DFT results

At the RPBE against the same structure level, cubic AlLiRb2F6 [Fm-3m] (compare: structure) shows an E − E_ref (RPBE, ref: lower-energy structure in the trial report) of 32 meV per atom.
According to RPBE against the same structure, HfO2 [P-62m] (compare: structure) has an E − E_ref (RPBE, ref: lower-energy structure in the trial report) of 208 meV per atom.
According to RPBE against the same structure, monoclinic LiOH·H2O [P2] (compare: structure) has an E − E_ref (RPBE, ref: lower-energy structure in the trial report) of 129 meV per atom.
According to RPBE against the same structure, tetragonal PWO [I4_1/amd] (compare: structure) has an E − E_ref (RPBE, ref: lower-energy structure in the trial report) of -7 meV per atom.